Computed values

Compound & Space group & System & Theory & Calculated smallest direct gap [eV] \\
\hline
tetragonal Sc₂MgSiN₄ & I-42m & in the unit cell of MgGa₂SiN₄ & HSE06 & 4.229 \\
tetragonal Mg₂SSe & P-4m2 & -1.2% uniaxial deformation along [001] & HSE06 & 3.880 \\